First-principles data

compound & symmetry & system & functional & remark & result \\
\hline
Al6In & No. 12 & - & DFT (PBEsol) & - & density of states N(E) averaged over approximately EF ± 0.2 eV 0.397 states/eV per atom \\
BInP2 & No. 160 & - & DFT (PBE) & - & density of states N(E) averaged over approximately EF ± 0.2 eV 0.078 states/eV per atom \\
Pt3SSe2Te3 & No. 156 & nanosheet, 1 layer & PBE+D3(BJ) & doubtful & density of states N(E) averaged over approximately EF ± 0.2 eV 0.259 states/eV per atom \\
GeHfNiSi & No. 31 & (100) surface plane, 7.8 Å film & DFT (PBEsol) & - & density of states N(E) averaged over approximately EF ± 0.2 eV 0.446 states/eV per atom \\
YCo2B2 & I4/mmm & (101) surface, 10.0 Å film & r2SCAN meta-GGA & - & density of states N(E) averaged over approximately EF ± 0.2 eV 0.439 states/eV per atom \\
ReSi4Ta & No. 12 & (100) surface plane, 15.8 Å film & DFT (PBE) & - & density of states N(E) averaged over approximately EF ± 0.2 eV 0.365 states/eV per atom \\
CNNb2 & No. 156 & (11-20) surface plane, 6.5 Å film & DFT (PBE) & - & density of states N(E) averaged over approximately EF ± 0.2 eV 0.555 states/eV per atom \\
AlMo3 & No. 71 & (010) surface plane, 4.4 Å film & r²SCAN+rVV10 & - & density of states N(E) averaged over approximately EF ± 0.2 eV 1.086 states/eV per atom \\
In & - & thin film exposing the (100) face, about 8 Å thick, with Sn for the outermost In & DFT-LDA & doubtful & density of states N(E) averaged over approximately EF ± 0.2 eV 0.499 states/eV per atom \\
NbMo5 & P2/m & (100) surface, 8.3 Å film & DFT (PBE) & - & density of states N(E) averaged over approximately EF ± 0.2 eV 0.860 states/eV per atom \\
Nb2Ru9Ta & No. 164 & (0001) surface plane, 6.7 Å film & PW91 & - & density of states N(E) averaged over approximately EF ± 0.2 eV 1.288 states/eV per atom \\
Heusler Co2MnSi & No. 225 & (110) surface plane, 7.8 Å film & revPBE & - & density of states N(E) averaged over approximately EF ± 0.2 eV 0.654 states/eV per atom; spin polarization near EF 19.01 %; highest spin moment of any atom 3.158 Bohr magnetons \\
alpha-MoSi2 & I4/mmm & (110) surface, 4.6 Å film & DFT (PBE) & - & density of states N(E) averaged over approximately EF ± 0.2 eV 0.716 states/eV per atom \\
NbS2 & P63/mmc & - & LDA (VWN) & - & density of states N(E) averaged over approximately EF ± 0.2 eV 0.851 states/eV per atom \\
Cu2Ti & - & thin film exposing the (001) face, about 9 Å thick (on the ordered crystal's own axes) & r2SCAN meta-GGA & - & density of states N(E) averaged over approximately EF ± 0.2 eV 0.622 states/eV per atom \\
O4RuW & No. 65 & (100) surface plane, 10.1 Å film & DFT (PBEsol) & - & density of states N(E) averaged over approximately EF ± 0.2 eV 0.592 states/eV per atom \\